Task: estimate the HSE06-D3(BJ)//r²SCAN+rVV10 result for the reaction BH3(g) → BH2* + H* (dissociative adsorption) at two bonded surface atoms (bare Ge and bare Ge) on H-covered Ge(110) surface, apart from the reacting sites (cell cross-section 1.36 nm² parallel to the surface) (remark: not checked against measurements).
Answer: adsorption energy before reaction (negative if bound) -1.19 eV and reaction energy (from the separated reactants to the product) -1.43 eV

Task: estimate the B2GP-PLYP-D3(BJ)//ωB97X-D3(BJ) result for gas-phase OH⁺ formation via e⁻ + Si(O)H(OH) → Si(O)H + OH⁺ + 2e⁻ (remark: not checked against measurements).
Answer: thermochemical threshold energy at 0 K 18.30 eV

Task: estimate the PBEsol ΔSCF on r²SCAN+rVV10 geometries result for a C atom (in C8H10O2Ru; bonded to 3 H and C; one of 2 alike) of the adsorbed product of the step Ru(dmbd)(CO)3 → Ru(dmbd)(CO)2* + CO* (dmbd = 2,3-dimethylbutadiene) on adsorbate-free Rh(111) (surface concentration Γ = 1.01 nm⁻²) (remark: not checked against measurements; the product may have lower forms; a charge-transfer final state, so the main line may lie higher).
Answer: core-level C 1s binding-energy shift (relative to C bonded to 3 H and C in gaseous Ru(dmbd)(CO)3, after adding the adsorbate-free surface's work function) -1.37 eV

Q: What does PBE0-D3(BJ) on r²SCAN+rVV10 geometries give for the reaction Si-C + H2O → Si-OH + H-C of one molecule with one Si-C bond in non-crystalline silicon oxycarbide containing 9 atom % C but no H (simulation cell Si42C10O64) (local environment of one typical 1.89 Å bond: 2 O and 2 C around the attacked Si, 4 Si around the leaving C, whose remaining bonds make 84°, 103° and 112° with that bond) (remark: the same calculation in r2SCAN+rVV10 missed its lab check on reaction energies; the glass is a bond-switching model)?
A: The reaction energy (from the free gas and the empty glass, negative if favourable) is -0.17 eV.

Task: estimate the optB88-vdW//rev-vdW-DF2 result for the reaction Ru(chd)(CO)3* → Ru(chd)(CO)2* + CO* on Ru(0001) precovered with 10.1 H per nm² (1.59 nm² cell, chd: 1,3-cyclohexadiene) (remark: the same calculation in rev-vdW-DF2 missed its lab check on clean surfaces' barriers; the search may have missed a lower arrangement of the layer; no saddle was found on the path; the top lies below the separated reactants or products).
Answer: energy of the proposed path's top above the adsorbed reactant -0.05 eV, energy of the proposed path's top relative to the gas-phase reactant -2.91 eV and energy of the proposed path's top less that on the clean surface, both relative to the gas 0.43 eV

Q: What does ωB97M-V//ωB97X-D3(BJ) give for the gas-phase dissociation SbOCl2⁻ → SbOCl + Cl⁻ (remark: not checked against measurements)?
A: The dissociation energy at 0 K is 2.26 eV.

Q: What does r²SCAN+rVV10 give for a C atom (bonded to H, 2 C and Mg, and to Ir of the surface) of intact adsorbed MgCp2 on Ir(111), with a quarter layer of O in fcc hollows (2×2) (coverage 0.98 per nm²) (remark: partly dissociated, with a bond stretched by over 18%)?
A: The bond length C-H is 1.10 Å, the bond length C-C is 1.46 Å, the bond length C-Mg is 2.50 Å, the bond length C-Ir (to the surface) is 2.30 Å and the height above the adsorbate-free surface's top heavy atom is 1.2 Å.

Task: estimate the ωB97M-V//PBE0-D3(BJ) result for the gas-phase reaction Be(OEt)2 → Be(OEt) + OEt (remark: not checked against measurements).
Answer: bond dissociation enthalpy at 298 K 513.3 kJ/mol, Gibbs energy of reaction at 298 K and 1 bar 460 kJ/mol, Gibbs energy of reaction at 500 K and 1 bar 421 kJ/mol and Gibbs energy of reaction at 700 K and 1 bar 381 kJ/mol

Task: estimate the transition-state theory on optB88-vdW//r²SCAN+rVV10 result for tricarbonyl(trimethylenemethane)ruthenium adsorbed on a full inhibitor layer of trimethoxy(propyl)silane (bound by Si(nPr)(OMe)3 → SiC6H15O3* + ½ H2; 1.8 per nm²), less one molecule per cell, on clean platinum (111) surface (cell footprint 1.67 nm²) (remark: not checked against measurements; with estimated vibrations).
Answer: Arrhenius activation energy of molecular desorption (250 °C) 3.29 eV, log10 of the rate constant of molecular desorption in s⁻¹ (150 °C) -20.3, log10 of the rate constant of molecular desorption in s⁻¹ (250 °C) -12.8 and log10 of the rate constant of molecular desorption in s⁻¹ (350 °C) -7.7

Task: estimate the r²SCAN+rVV10 result for a freestanding (101)-oriented rutile TiO2 (P42/mnm) film 2 cation layers thick (unpassivated) (remark: not checked against measurements).
Answer: surface energy (mean of both faces) 1.31 J/m2 and magnitude of the difference between its faces' vacuum levels 0.00 eV

Task: estimate the r²SCAN+rVV10 result for an isolated slab with 6 metal-atom layers built from bulk P21/c Hf0.5Zr0.5O2 in the (010) orientation (interleaved Hf and Zr atomic planes, adsorbate-free) (remark: not checked against measurements; the k-mesh can miss a band edge).
Answer: ionisation energy (mean of both faces) 8.25 eV, electron affinity (mean of both faces) 4.13 eV and calculated band gap (counting any surface states) 4.12 eV

Q: What does harmonic transition-state theory on optB88-vdW//rev-vdW-DF2 give for the elementary step CHCHCHCHCHCHCCH* + * → CHCHCHCHCHCHCC* + H* on Cu(111) (remark: the same calculation in rev-vdW-DF2 missed its lab check on barriers)?
A: The log10 of the forward rate constant in s⁻¹ (200 °C) is 0.4, the log10 of the forward rate constant in s⁻¹ (300 °C) is 2.8, the log10 of the forward rate constant in s⁻¹ (400 °C) is 4.4 and the log10 of the backward rate constant in s⁻¹ (300 °C, per site at unit coverages) is 4.4.

Task: estimate the LAK on r²SCAN geometries result for a Zn atom (neighbours O at 1.90, 1.91 and 1.98 Å; H at 1.70 Å; nearest metal Ga at 2.94 Å; 1.7 Å from the defect) at an O vacancy holding one H (charge -1; as H on metal; the missing O was bonded to 1 In, 1 Ga and 1 Zn; nearest metals Zn at 2.0 Å, In at 2.1 Å, Ga at 2.2 Å, Ga at 2.6 Å and Ga at 2.9 Å) in InGaZnO4 (amorphous) (remark: such values missed their lab check; a learned potential made the glass; it may ionize in a larger cell; metals trap two of the electrons, and in HSE06 such forms are almost never as stable as charge +1; the sign means little, as η is near 1).
Answer: quadrupole coupling C_Q of ⁶⁷Zn 15.6 MHz and field-gradient asymmetry η 0.94

Q: What does PBEsol + Boltzmann transport with a constant mean free path give for Li2La2Si3 in Cmcm (r2SCAN structure, axes a < c < b) (remark: not checked against measurements)?
A: The transverse orbital magnetoresistance Δρ/ρ (averaged over three axes, with field times mean free path at 100 T nm) is 8.9 %, the transverse orbital magnetoresistance Δρ/ρ (averaged over three axes, with field times mean free path at 1000 T nm) is 210 %, the longitudinal orbital magnetoresistance Δρ/ρ (averaged over three axes, with field times mean free path at 100 T nm) is 3.9 % and the longitudinal orbital magnetoresistance Δρ/ρ (averaged over three axes, with field times mean free path at 1000 T nm) is 44 %.

Task: estimate the r²SCAN on HSE06 geometries result for the complex formed by a C substitutional on N and a C substitutional on Si in beta-Si3N4 in P63/m (charge 0, spin 1/2, on the N site with 3 Si at a mean 1.73 Å, about Cs symmetry, nucleus: Si with 4 N at 1.72 to 1.77 Å, 4.03 Å from the atom with the most spin, mean of 2 alike) (remark: the isotropic part lacks core polarization).
Answer: isotropic ²⁹Si hyperfine coupling a -4.29 MHz and axial ²⁹Si hyperfine coupling b (A∥ = a + 2b) -0.68 MHz

Task: estimate the HSE result for 211 MAX phase AlTa2C (DFT-r2SCAN optimised crystal structure).
Answer: product ρλ of resistivity and mean free path (constant mean free path, along a) 10.2 ×10⁻¹⁶ Ω m², product ρλ of resistivity and mean free path (constant mean free path, along c) 47.3 ×10⁻¹⁶ Ω m² and product ρλ of resistivity and mean free path (constant mean free path, from the conductivity's mean over directions) 13.9 ×10⁻¹⁶ Ω m²